Computed values

r2SCAN meta-GGA run on Cd2Zn3S2Se3 [R3m], (11-20) surface, 6.0 Å film finished: specific surface energy = 0.42 J/m²
r²SCAN+D3(BJ)-ATM run on WPd2Ag intermetallic [P4/mmm], (110)-oriented surface, 5.9 Å film finished: specific surface energy = 2.19 J/m²
DFT-LDA run on AlBN2 [P-4m2], (100)-oriented surface, 7.0 Å film (remark: doubtful: it includes the strain energy of another functional's geometry) finished: specific surface energy = 2.60 J/m²
DFT-LDA run on AgHgSI [P2_12_12_1], (010)-oriented surface, 3.8 Å film (remark: doubtful: it includes the strain energy of another functional's geometry) finished: specific surface energy = 0.18 J/m²
N12 run on nickel tin antimonide (Ni8Sn2Sb) [Immm], (001)-oriented surface, 5.5 Å film (remark: doubtful: it includes the strain energy of another functional's geometry) finished: specific surface energy = 1.90 J/m²
PET-MAD-S 1.6 (machine-learned potential) run on Nb2CSb [R-3m], (11-20) surface, 9.8 Å film finished: specific surface energy = 1.89 J/m²
HSE06 hybrid DFT run on ScAsTe [P4/nmm], (100) surface, 9.7 Å film (remark: doubtful: it includes the strain energy of another functional's geometry) finished: specific surface energy = 0.91 J/m²
r2SCAN meta-GGA run on MgS2 [Pa-3], (001) surface, 9.1 Å film finished: specific surface energy = 0.49 J/m²
vdW-DF run on cesium aluminum hydride (CsAlH2) [Cmcm], (100)-oriented surface, 14.8 Å film (remark: doubtful: it includes the strain energy of another functional's geometry) finished: specific surface energy = 0.45 J/m²
r2SCAN meta-GGA run on ZrNb2N [P4/nmm], (100) surface, 4.9 Å film finished: specific surface energy = 2.38 J/m²
r2SCAN meta-GGA run on indium gallium phosphide (InGaP2) [Pmc2_1], (010)-oriented surface, 13.9 Å film finished: specific surface energy = 0.72 J/m²
r²SCAN+rVV10 run on lutetium scandium oxide (LuScO2) [R-3m], (11-20)-oriented surface, 5.2 Å film finished: specific surface energy = 1.47 J/m²
r²SCAN+SOC run on SrAg2SbAs [P4/nmm], (100)-oriented surface, 4.6 Å film (remark: doubtful: it includes the strain energy of another functional's geometry) finished: specific surface energy = 0.57 J/m²
OFR2 run on Ni2CuAl5 intermetallic [R3m], (11-20)-oriented surface, 5.6 Å film (remark: doubtful: it includes the strain energy of another functional's geometry) finished: specific surface energy = 1.35 J/m²
DFT (PBEsol) run on nickel antimonide (Ni8Sb) [I4/mmm], (100)-oriented surface, 11.3 Å film finished: specific surface energy = 2.48 J/m²
r2SCAN meta-GGA run on lanthanum nickel antimonide (LaNiSb) [P6_3/mmc], (11-20)-oriented surface, 6.5 Å film finished: specific surface energy = 1.19 J/m²
HSE06 hybrid DFT run on HfMoSb4 [Cm], (010) surface, 9.0 Å film (remark: doubtful: it includes the strain energy of another functional's geometry) finished: specific surface energy = 1.32 J/m²
PET-OMat-S (machine-learned potential) run on Hf2Au3 intermetallic [P4/nmm], (100)-oriented surface, 7.0 Å film finished: specific surface energy = 1.81 J/m²
r²SCAN+SOC run on barium magnesium bismuth hydride (BaMgBiH) [P4/nmm], (101)-oriented surface, 8.4 Å film (remark: doubtful: it includes the strain energy of another functional's geometry) finished: specific surface energy = 0.57 J/m²
vdW-DF-cx run on La2IrAg intermetallic [R-3m], (11-20)-oriented surface, 4.2 Å film finished: specific surface energy = 1.19 J/m²
r²SCAN+D3(BJ)-ATM run on BaH2TeO2F4 [Pmn2_1], (100)-oriented surface, 8.2 Å film finished: specific surface energy = 0.30 J/m²
PET-OMat-S (machine-learned potential) run on TaSiP [P4/nmm], (100)-oriented surface, 6.8 Å film finished: specific surface energy = 2.03 J/m²
OFR2 run on yttrium tantalum carbide (Y2Ta2C3) [C2/m], (001)-oriented surface, 16.3 Å film (remark: doubtful: it includes the strain energy of another functional's geometry) finished: specific surface energy = 1.90 J/m²
HSE06 hybrid DFT run on strontium zinc oxide (SrZnO2) [Pna2_1], (100)-oriented surface, 9.4 Å film (remark: doubtful: it includes the strain energy of another functional's geometry) finished: specific surface energy = 0.70 J/m²